Calculated properties

crystal & space group & method & remark & result \\
\hline
Fm-3m ErAs(100) on Pnma GeSe(001) & - & r2SCAN+rVV10 & - & shortest interfacial contact distance 2.88 Å; dipole-induced potential shift at the interface -0.109 eV \\
I-42m Cu2ZnGeS4(001) on R-3m B6O(01-12) & - & r2SCAN+rVV10 & - & work of separation 2.09 J/m²; shortest interfacial contact distance 1.87 Å; dipole-induced potential shift at the interface -0.0988 eV \\
In2Se3-oct on MoS2 & - & r2SCAN+rVV10 with HSE06 band edges & - & conduction band offset E$_c$(In$_2$Se$_3$-oct) − E$_c$(MoS$_2$) -1.14 eV \\
aluminum niobate (001) [C2/m]/strontium metavanadate (100) [Pnma] junction & - & r2SCAN+rVV10 & - & work of separation 0.274 J/m²; shortest interfacial contact distance 1.98 Å; dipole-induced potential shift at the interface 0.509 eV \\
SrAs2O6 & P-31m & r2SCAN+rVV10 & - & enthalpy of formation -2.0 eV per atom \\
aluminum(110) [Fm-3m]/indium phosphide (110) [F-43m] junction & - & r2SCAN+rVV10 & this method failed a lab check: work of separation & work of separation 1.03 J/m² \\
Ti$_2$GaN(0001) [P6$_3$/mmc]/lanthanum zirconate (110) [Fd-3m] junction & - & r2SCAN+rVV10 & - & shortest interfacial contact distance 2.00 Å; dipole-induced potential shift at the interface 2.58 eV \\
iridium oxide (110) [P4$_2$/mnm]/Cu$_2$CdSnTe$_4$(001) [I-42m] junction & - & r2SCAN+rVV10 & - & shortest interfacial contact distance 1.94 Å; dipole-induced potential shift at the interface 1.26 eV \\
indium oxybromide/molybdenum disulfide bilayer & - & r2SCAN+rVV10 & - & areal binding energy 12.7 meV Å⁻²; van der Waals gap 3.40 Å; interface dipole (ID) -0.0280 eV \\
P4/mmm FePt(101) on R-3m PdCoO2(01-12) & - & r2SCAN+rVV10 & - & work of separation 2.46 J/m²; shortest interfacial contact distance 1.90 Å; V$_{CPD}$ -0.269 eV \\
a-ZrO$_2$/W$_3$Ti interface & - & r²SCAN & a learned potential made the glass & work function of the separated electrode 3.87 eV; unrelaxed work of separation 3.63 J/m² \\
VTa & Pm-3m & r2SCAN+rVV10 & - & ρ 12.13 g/cm^3; E$_{compound}$ − E$_{competing}$ phases 101 meV atom⁻¹; cohesive energy E$_c$ 6.64 eV per atom; electronic density of states at the Fermi level N(E$_F$) 1.41 per eV per atom \\
RbNdS$_2$(10-14) [R-3m] covered by germanium telluride (11-20) [R3m] & - & r2SCAN+rVV10 with HSE06 band edges & 4f levels left out & valence band offset E$_v$(GeTe) − E$_v$(RbNdS$_2$) 1.68 eV; conduction band offset E$_c$(GeTe) − E$_c$(RbNdS$_2$) -0.692 eV \\
Im-3m Ta(110) on P42/nmc HfO2(101), fit 2 & - & r2SCAN+rVV10 & - & shortest interfacial contact distance 2.10 Å; dipole-induced potential shift at the interface 1.04 eV \\
Fm-3m Ag(100) on Pnnm RuAs2(101) & - & r2SCAN+rVV10 & this method failed a lab check: work of separation & work of separation 1.96 J/m² \\
silica(10-10) [P3$_2$21] covered by silver metagermanate (010) [P2$_1$2$_1$2$_1$] & - & r2SCAN+rVV10 with HSE06 band edges & - & valence band offset E$_v$(Ag$_2$GeO$_3$) − E$_v$(SiO$_2$) 2.76 eV; conduction band offset E$_c$(Ag$_2$GeO$_3$) − E$_c$(SiO$_2$) -3.87 eV \\
sodium yttrium sulfide (0001) [R-3m]/yttrium phosphate (100) [I4$_1$/amd] junction & - & r2SCAN+rVV10 & - & work of separation 0.348 J/m²; shortest interfacial contact distance 2.31 Å; dipole-induced potential shift at the interface -0.572 eV \\
copper(111) [Fm-3m]/magnesium antimonide (0001) [P-3m1] junction & - & r2SCAN+rVV10 & this method failed a lab check: work of separation & work of separation 1.54 J/m² \\
titanium nitride (100) [Fm-3m]/Ba$_2$PCl(10-14) [R-3m] junction & - & r2SCAN+rVV10 & this method failed a lab check: work of separation & work of separation 0.741 J/m² \\
P6/mmm NbAu2(11-20) on Fm-3m Co2MnSi(110) & - & r2SCAN+rVV10 & - & work of separation 3.99 J/m²; shortest interfacial contact distance 2.62 Å; V$_{CPD}$ 0.404 eV \\
RhUSi$_2$ & Pnma & r²SCAN & - & mean atomic volume 17 A^3/atom \\
HfIr$_2$Si & Cmcm & r²SCAN & - & ρ 16.03 g/cm^3; E$_{compound}$ − E$_{competing}$ phases 23 meV atom⁻¹; cohesive energy E$_c$ 7.32 eV per atom; electronic density of states at the Fermi level N(E$_F$) 0.57 per eV per atom \\
sodium(110)/bixbyite-type scandium oxide (110) & - & r2SCAN+rVV10 & - & interlayer distance at the interface 2.15 Å \\
cubic double perovskite NbYBa$_2$O$_6$ & - & r2SCAN with HSE06's edges & - & n-type Schottky barrier height with Al(001) (r2SCAN with HSE06 band edges) 0.96 eV; Schottky barrier height for holes φ$_{Bp}$ against aluminum (001), calculated with r2SCAN and HSE06 band-edge positions 3.54 eV \\
FeAl$_6$(111) [Cmcm]/ruthenium(0001) [P6$_3$/mmc] junction & - & r2SCAN+rVV10 & - & work of separation 4.33 J/m²; shortest interfacial contact distance 2.38 Å; V$_{CPD}$ -0.819 eV \\
lanthanum oxysulfide (0001) [P-3m1]/indium phosphide (111)B [F-43m] junction & - & r2SCAN+rVV10 & - & work of separation 1.09 J/m²; shortest interfacial contact distance 1.67 Å; dipole-induced potential shift at the interface -2.45 eV \\
MoTeS/PtTeS bilayer & - & r2SCAN+rVV10 & - & areal binding energy 16.9 meV Å⁻²; van der Waals gap 3.22 Å; interface dipole (ID) -0.123 eV \\
zirconium(0001) [P6$_3$/mmc]/barium oxide (100) [Fm-3m] junction & - & r2SCAN+rVV10 & - & shortest interfacial contact distance 2.03 Å; dipole-induced potential shift at the interface 3.46 eV \\
Cd2TeSe & P-4m2 & r2SCAN+rVV10 & - & electron effective mass in the lightest direction 0.10 m₀; maximum directional electron effective mass 0.10 m₀; splitting between the lowest and next conduction bands at the conduction band minimum 2.24 eV; minimum CB to CB+1 separation ΔE$_{min}$ around the CBM 2.16 eV; abs(E$_c$↑ − E$_c$↓) 0.00 eV; effective hole mass m$_h$* along the direction of smallest mass 0.55 m₀ \\
Fm-3m Au(111) on Pnna BiTaO4(100), fit 2 & - & r2SCAN+rVV10 & - & shortest interfacial contact distance 2.27 Å; dipole-induced potential shift at the interface 0.512 eV \\
tungsten diboride (0001) [P6$_3$/mmc]/copper(110) [Fm-3m] junction, coincidence cell 4 & - & r2SCAN+rVV10 & - & work of separation 4.11 J/m²; shortest interfacial contact distance 2.49 Å; V$_{CPD}$ 0.366 eV \\
a-HfO$_2$/BaGa interface & - & r²SCAN & a learned potential made the glass; this method failed a lab check: effective work function on HfO₂ & effective work function of the metal on the dielectric 3.28 eV \\